Calculations on the gas-phase dissociation TiCpH3⁺ (rearranged) → TiCpH2 + H⁺ with ωB97M-V//ωB97X-D3(BJ) (remark: not checked against measurements; unsure, as CCSD(T) disagrees) yield an energy change on dissociation at 0 K of 9.05 eV. Calculations on subsurface interstitial O under the Al-terminated Al3Ti(110) surface (1.4 O atoms/nm², most stable site up to 2.15 Å deep) with BEEF-vdW on rescaled rev-vdW-DF2 geometries (remark: the same calculation in rev-vdW-DF2 missed its lab check on pure metals) yield an absorption energy E_abs (O from gaseous H2O minus H2, negative values exothermic) of -0.30 eV and a ΔE relative to on-surface O of 1.58 eV. Calculations on P42/nmc tetragonal HfO2 containing 6.25% silicon on the metal sites (0% biaxial strain relative to the polar phase's (111) plane, lowest-energy orientation for this phase, one Hf30Si2O64 SQS cell) with DFT-PBEsol (remark: the same calculation in r2SCAN+rVV10 missed its lab check; the tetragonal cell is distorted, and is tetragonal only on average; linear only in small fields; functionals disagree widely) yield a tr(ε^S)/3 (static, relative) of 56.2, a static permittivity normal to the film at fixed strain, with its fourfold axis at about 55° to the film's normal of 56.4, a smallest principal component of the clamped static dielectric tensor of 20.4, an intermediate principal component of the static permittivity tensor (clamped) of 42.0 and a highest principal component of the static clamped-strain permittivity of 106.2. Calculations on the Σ13 (320)[001] symmetric tilt grain boundary in rock-salt ZrN with LAK + Landauer transport (remark: the same calculation in r2SCAN missed its lab check on pure metals' clean boundaries) yield an area-specific resistance of 0.959 fΩ m², a mean electron reflectance of 51.9 % and a Landauer conductance per unit area of 0.5404 ×10¹⁵ S/m².